Computed values

compound & symmetry & case & functional & remark & smallest-magnitude principal value of the ⁹¹Zr hyperfine tensor [MHz] & ⁹¹Zr hyperfine interaction tensor eigenvalue of second-largest magnitude [MHz] & ⁹¹Zr hyperfine interaction tensor eigenvalue of greatest magnitude [MHz] \\
\hline
HfZrO4 & Pc & N on O's site next to Si on Hf's site, polar orthorhombic phase, Hf and Zr in alternate (001) planes, charge 0, spin 1/2, on the O site with 2 Hf and 1 Zr at a mean 2.11 Å, about C1 symmetry, nucleus: Zr with 6 O at 2.11 to 2.31 Å and 1 N at 2.32 Å, 2.32 Å from the atom with the most spin & HSE06 & this charge is never the stable one; the isotropic part is numerically unsure by about 3 MHz; the isotropic part lacks core polarization & 13.3 & 13.7 & 15.0 \\
baddeleyite (ZrO₂) & - & Ir dopant on a Zr site, charge +1, spin 1, about C1 symmetry, nucleus: Zr with 7 O at 2.04 to 2.39 Å, 3.37 Å from the atom with the most spin & HSE06 & hardly checked against measurements for such a metal; the ground state is unsure; the isotropic part is numerically unsure by about 3 MHz; the isotropic part lacks core polarization & -7.22 & -7.66 & -10.6 \\